Calculated properties

Q: What does PBEsol+D3(BJ) give for SrN<sub>3</sub>I (P2<sub>1</sub>/m)?
A: The computed band gap is 2.62 eV.

Task: estimate the r2SCAN+D3(BJ) result for ThOHI (R-3m).
Answer: lowest optical phonon at the zone centre (negative if imaginary) 49.00 cm⁻¹

Task: estimate the LDA result for fluorite-type iron disilicide (+3.6% biaxial strain in the (001) plane).
Answer: density of states within about 0.2 eV of the Fermi level 0.826 states/eV per atom, mean Fermi velocity 4.186 10⁵ m/s, energy relative to the unstrained cell 17.29 meV/atom and mean in-plane stress, positive in tension 6.992 GPa

Q: What does PET-OMat-S+D3(BJ) (machine-learned potential) give for Rb<sub>2</sub>TiCl<sub>4</sub>Br<sub>2</sub> (I4/mmm) (+2.4% biaxial strain in the (001) plane)?
A: The volume is 29.4 Å³/atom.